{"compound": "2H-Ag", "system": "+1.5% equibiaxial strain in (0001), other strain components zero", "method": "PET-OMat-S (machine-learned potential)", "energy difference ΔE with respect to the unstrained lattice [meV per atom]": 4.740, "average in-plane stress (tensile positive) [GPa]": 2.643}
{"compound": "ordered InP0.5As0.5", "space_group": "#31", "system": "under +2.25% shear between [010] and [001]", "method": "PBEsol", "energy difference ΔE with respect to the unstrained lattice [meV per atom]": 0.990, "shear stress component [GPa]": 0.526}
{"compound": "Cu2ZnSnS4", "space_group": "#82", "system": "[100] axis strained uniaxially by +3%", "method": "PBE", "energy difference ΔE with respect to the unstrained lattice [meV per atom]": 2.800, "uniaxial stress (+ tensile, − compressive) [GPa]": 1.542}
{"compound": "BaZnO2", "space_group": "P3121", "system": "+0.75% biaxial strain in the (0001) plane", "method": "PBE", "energy difference ΔE with respect to the unstrained lattice [meV per atom]": 0.706, "average in-plane stress (tensile positive) [GPa]": 0.966}
{"compound": "Sc2AlN3", "space_group": "#139", "system": "biaxial ε_∥ = -1.2%, (110) plane", "method": "LDA", "energy difference ΔE with respect to the unstrained lattice [meV per atom]": 5.086, "average in-plane stress (tensile positive) [GPa]": -6.601}
{"compound": "corundum-type Ga2O3", "system": "[1-100] axis strained uniaxially by +1.5%", "method": "PBEsol", "energy difference ΔE with respect to the unstrained lattice [meV per atom]": 1.785, "uniaxial stress (+ tensile, − compressive) [GPa]": 4.030}
{"compound": "ScSb3Se2Te4", "system": "sheet, +4.8% uniaxial strain in its plane, at right angles to a shortest lattice vector", "method": "PBE", "energy difference ΔE with respect to the unstrained lattice [meV per atom]": 8.379, "σ_2D (uniaxial, tensile positive) [N/m]": 1.674}
{"compound": "ordered TiSi0.5Ge0.5", "space_group": "#47", "system": "biaxial ε_∥ = +3%, (001) plane", "method": "PET-MAD-S 1.6 (machine-learned potential)", "energy difference ΔE with respect to the unstrained lattice [meV per atom]": 17.13, "average in-plane stress (tensile positive) [GPa]": 5.460}
{"compound": "FeNi3B2", "space_group": "#42", "system": "[010] axis strained uniaxially by +3%", "method": "PET-OMat-S (machine-learned potential)", "remark": "not the ground state", "energy difference ΔE with respect to the unstrained lattice [meV per atom]": 6.706, "uniaxial stress (+ tensile, − compressive) [GPa]": 7.848}
{"compound": "W2ReMoO8", "system": "nanosheet, biaxially strained in plane by +0.75%", "method": "MACE-MPA-0 (machine-learned potential)", "energy difference ΔE with respect to the unstrained lattice [meV per atom]": 1.852, "mean normal membrane stress (tension positive) [N/m]": 1.539}
{"compound": "BiSb3Te6", "space_group": "#160", "system": "[1-100] axis strained uniaxially by +1%", "method": "SevenNet-l3i5+D3(BJ) (machine-learned potential)", "energy difference ΔE with respect to the unstrained lattice [meV per atom]": 0.338, "uniaxial stress (+ tensile, − compressive) [GPa]": 0.337}
{"compound": "CsCl-type RbI", "space_group": "#221", "system": "biaxial ε_∥ = +2%, (001) plane", "method": "PBE", "energy difference ΔE with respect to the unstrained lattice [meV per atom]": 3.510, "average in-plane stress (tensile positive) [GPa]": 0.584}
{"compound": "HgZnSeTe", "space_group": "R3m", "system": "+2% uniaxial strain along [11-20], other dimensions held", "method": "Stillinger-Weber (force field)", "energy difference ΔE with respect to the unstrained lattice [meV per atom]": 2.737, "uniaxial stress (+ tensile, − compressive) [GPa]": 1.580}
{"compound": "KNaFeF4", "space_group": "#107", "system": "[001] axis strained uniaxially by -2%", "method": "SevenNet-l3i5+D3(BJ) (machine-learned potential)", "energy difference ΔE with respect to the unstrained lattice [meV per atom]": 1.459, "uniaxial stress (+ tensile, − compressive) [GPa]": -1.570}
{"compound": "Nb2TiVO8", "space_group": "#47", "system": "biaxial ε_∥ = -1.5%, (001) plane", "method": "MACE-MPA-0 (machine-learned potential)", "energy difference ΔE with respect to the unstrained lattice [meV per atom]": 7.022, "average in-plane stress (tensile positive) [GPa]": -6.716}
{"compound": "TiW", "space_group": "#65", "system": "biaxial ε_∥ = +2%, (010) plane", "method": "EAM (force field)", "energy difference ΔE with respect to the unstrained lattice [meV per atom]": 14.63, "average in-plane stress (tensile positive) [GPa]": 6.735}
{"compound": "W2MoO9", "space_group": "Cmmm", "system": "+2.25% shear strain between [100] and [010]", "method": "PBE", "energy difference ΔE with respect to the unstrained lattice [meV per atom]": 5.883, "shear stress component [GPa]": 5.977}
{"compound": "rocksalt LaN", "space_group": "#225", "system": "biaxial ε_∥ = +3%, (001) plane", "method": "PBEsol+SOC", "energy difference ΔE with respect to the unstrained lattice [meV per atom]": 21.50, "average in-plane stress (tensile positive) [GPa]": 6.151}
{"compound": "ZrRu3C", "space_group": "#221", "system": "under +3% shear between [001] and [110]", "method": "PET-OMAD-S (machine-learned potential)", "energy difference ΔE with respect to the unstrained lattice [meV per atom]": 5.599, "shear stress component [GPa]": 4.502}
{"compound": "Ge2Si3C3Sn2", "space_group": "R3m", "system": "-2% biaxial strain in the (0001) plane", "method": "PBEsol", "energy difference ΔE with respect to the unstrained lattice [meV per atom]": 9.752, "average in-plane stress (tensile positive) [GPa]": -4.730}
{"compound": "In2NP", "space_group": "#26", "system": "[100] axis strained by +2%, remaining dimensions unchanged", "method": "PBEsol", "energy difference ΔE with respect to the unstrained lattice [meV per atom]": 3.600, "uniaxial stress (+ tensile, − compressive) [GPa]": 2.855}
{"compound": "TiTa2IrCo8", "space_group": "#8", "system": "biaxial ε_∥ = -2%, (001) plane", "method": "PET-OMat-S (machine-learned potential)", "energy difference ΔE with respect to the unstrained lattice [meV per atom]": 16.22, "average in-plane stress (tensile positive) [GPa]": -11.29}
{"compound": "WGeSi", "space_group": "#38", "system": "[010] axis strained uniaxially by +1%", "method": "r2SCAN", "energy difference ΔE with respect to the unstrained lattice [meV per atom]": 1.711, "uniaxial stress (+ tensile, − compressive) [GPa]": 4.067}
{"compound": "trigonal Se", "system": "biaxial ε_∥ = -0.8%, (10-10) plane", "method": "r2SCAN+D4", "energy difference ΔE with respect to the unstrained lattice [meV per atom]": 0.515, "average in-plane stress (tensile positive) [GPa]": -0.363}